| Crystal | Symmetry | Case | Theory | Remark | Result |
|---|---|---|---|---|---|
| α-alane (AlH₃) | - | uniaxial [0001] strain of +2% | PBE | without LO-TO splitting | highest Γ-point phonon frequency 1963 cm^-1 |
| InAl₂P₃ | Cmc2₁, orthorhombic | (001) biaxial strain, ε = -0.75% | CHGNet 0.3.0 (machine-learned potential) | - | elastic strain energy 0.518 meV/atom; average of the two in-plane principal stresses (tension taken as positive) -0.454 GPa |
| La3Sc3Tl2C2 | P-4m2 | - | PBEsol | - | E_form -0.39 eV/atom |
| InVO₄ | I4₁/a, tetragonal | uniaxial [110] strain of -1.5% | PBEsol | - | theoretical energy gap 1.57 eV |
| Mg₂CdZnO₄ | P3m1, trigonal | P3m1 atomic arrangement with 30% mixed pairs | PBEsol | doubtful: it includes the strain energy of another functional's geometry | E_form -1.92 eV/atom |
| Fe₂PtNi | Pmmm, orthorhombic | - | PET-OMat-S (machine-learned potential) | - | isotropic shear modulus μ (Hill approximation) 84.35 GPa; Hill Young's modulus EH 218.4 GPa; Poisson's ratio from the Hill-averaged bulk and shear moduli 0.295; longitudinal sound velocity vl (polycrystalline) 4.917 km/s; transverse elastic wave velocity in the polycrystal 2.654 km/s; Debye temperature from elastic constants 378.3 K |
| HfGe₂SiO₈ | Cmm2, orthorhombic | - | r²SCAN | - | electron effective mass 0.37 m_0 |
| SnSiC₂ | P3m1, trigonal | (0001) biaxial strain, ε = -1.5% | PBEsol0 | - | theoretical direct band gap 4.678 eV |